DFT results

- T-phase BiFeO3, at 2 GPa: rev-vdW-DF2 computed band gap 0.37 eV
- ordered MoS0.5Se1.5, two-dimensional crystal, uniaxial Δa/a0 = +3.2% at fixed transverse dimensions, with a the shortest lattice vector: GFN1-xTB (tight binding) computed band gap 1.04 eV
- monoclinic ordered SnS0.5Te0.5 in #6, (010) biaxial strain, ε = +0.75%: HSE06 computed band gap 0.00 eV
- wurtzite GaN in #186, -1% [1-100] uniaxial strain: WC computed band gap 1.78 eV [measured: unstrained GaN (wurtzite, P63mc): band gap 3.4 eV (at Γ)]